At the PBEsol level, monoclinic ordered Li$_{0.5}$Na$_{0.5}$BiTe$_{2}$ in P2/m, no. 10 shows a formation enthalpy of -0.51 eV/atom.
At the LDA level, Na2Li2TaO4 in C2/m (remark: doubtful: it includes the strain energy of another functional's geometry) shows a formation enthalpy of -2.37 eV/atom.